r2SCAN gives CuPdLaCa (F-43m) an a-axis length of 7.182 Å.

r2SCAN predicts that AlInLa14 (P4/mmm) has an a-axis length of 7.216 Å and a cell length c of 10.54 Å.

r2SCAN gives a Bi-on-Au substitution (Bi_Au) in B11 AuTi (12.5% Bi substitution) an a-axis length of 3.372 Å, a cell length c of 6.127 Å, a mean dopant-site bond length (CN = 14) of 3.081 Å and a relative change in volume per atom of 3.501 %.

r2SCAN gives Y substituting for Ba (4-fold site) in Ba5SrMg4 (P4/mmm) (1 in 20) an a-axis length of 4.362 Å, a cell length c of 23.65 Å, a mean dopant-site bond length (CN = 4) of 3.337 Å and a relative change in volume per atom of -2.365 %.

HSE06 predicts that CdAlSbS (R3m) has an a-axis length of 4.284 Å, a cell length c of 20.65 Å, a density of 4.451 g/cm³, a mean distance to the closest neighbouring atom of 2.463 Å and a shortest interatomic distance d_min of 2.291 Å.

r²SCAN+D3(BJ) predicts that a Br-on-Cl substitution (Br_Cl) in Bi4BaO6Cl2 (I4/mmm) (sublattice concentration 1/4) has an a-axis length of 3.943 Å, a cell length c of 31.73 Å, a mean dopant-site bond length (CN = 21) of 3.658 Å and a relative change in volume per atom of 1.241 %.

r2SCAN gives BaSi2 (R-3m) an a-axis length of 4.024 Å and a cell length c of 33.98 Å.

r2SCAN gives La substituting for Ca in Na2Li2CaBi2 (R-3m) (25% La) an a-axis length of 4.909 Å, a cell length c of 26.89 Å, a mean dopant-site bond length (CN = 14) of 3.504 Å and a relative change in volume per atom of 0.693 %.

r2SCAN predicts that a S-on-N substitution (S_N) (next to 5 Hf and 1 Zr) in ZrHf5C3N3 (Amm2) (8.33% S substitution) has an a-axis length of 4.620 Å, a cell length b of 4.620 Å, a cell length c of 13.90 Å, a mean dopant-site bond length (CN = 6) of 2.476 Å and a relative change in volume per atom of 1.909 %.

r2SCAN predicts that a Mn-on-Hf substitution (Mn_Hf) in scheelite HfGeO4 (sublattice concentration 1/4) has an a-axis length of 4.803 Å, a cell length c of 10.60 Å, a mean dopant-site bond length (CN = 8) of 2.178 Å and a relative change in volume per atom of -1.340 %.

r2SCAN gives a Mg-on-Ti substitution (Mg_Ti) (13-fold site) in Ir2FeTi3 (P4/mmm) (16.7% Mg substitution) an a-axis length of 2.978 Å, a cell length c of 9.556 Å, a mean dopant-site bond length (CN = 13) of 2.769 Å and a relative change in volume per atom of -0.341 %.

r²SCAN+rVV10 predicts that MoWS2Te2 (P-3m1) has an a-axis length of 3.335 Å and a cell length c of 26.85 Å.

r2SCAN gives Zn substituting for Li in Li2LaAlO4 (I-42m) (1 in 8) an a-axis length of 5.225 Å, a cell length c of 6.734 Å, a mean dopant-site bond length (CN = 4) of 2.123 Å and a relative change in volume per atom of 2.268 %.

r2SCAN predicts that a S-on-Se substitution (S_Se) in CuSc2Se (P21/m) (sublattice concentration 1/8) has an a-axis length of 3.715 Å, a cell length b of 3.844 Å, a cell length c of 10.77 Å, a mean dopant-site bond length (CN = 6) of 2.638 Å and a relative change in volume per atom of -0.904 %.

r2SCAN predicts that Cu substituting for Ni in ZrNiBi (F-43m) (1 in 8) (remark: doubtful: the cell may not be fully relaxed) has an a-axis length of 6.260 Å, a mean dopant-site bond length (CN = 8) of 2.753 Å and a relative change in volume per atom of 0.981 %.

r2SCAN gives AlCuO2 (Cmcm) an a-axis length of 2.843 Å, a cell length b of 4.924 Å, a cell length c of 11.32 Å, a density of 5.138 g/cm³, a mean distance to the closest neighbouring atom of 1.875 Å and an average distance from Al to its 6 nearest neighbors of 1.903 Å. In the lab, AlCuO2 (delafossite, R-3m) shows a density of 5.06 g/cm³.